Calculated properties

Crystal  Space group  Theory  Formation energy from the elements [eV per atom]
ZrFe2OsB2  Cmmm  MS-B86bl  -0.41